rhombohedral NiZn (space group R-3m, no. 166), initial symmetry C2/m by DFT-r2SCAN (remark: doubtful: it includes the strain energy of another functional's geometry) -> energy relative to the CsCl type structure 118.0 meV/atom
WMo3Se8 (space group P-6m2), +1.5% biaxial strain in the (0001) plane, other dimensions held by rev-vdW-DF2 -> mean distance to the nearest neighbour 2.552 Å, shortest distance from Mo to its first shell of neighbours 2.550 Å, longest distance from Mo to its first shell of neighbours 2.550 Å